Computed values

Formula	System	Functional	Remark	Quadrupole coupling C_Q of ⁶⁷Zn [MHz]	Field-gradient asymmetry η
amorphous InGaZnO4	Zn atom (bonded to 5 O; 2.64 Å from the defect) at interstitial H (charge +1; as a hydroxyl; nearest metals Ga at 2.3 Å, Zn at 2.4 Å, Zn at 2.6 Å, In at 2.8 Å and In at 2.8 Å)	r2SCAN meta-GGA	such values missed their lab check; a learned potential made the glass; includes a lasting rearrangement of the glass	15.9	0.37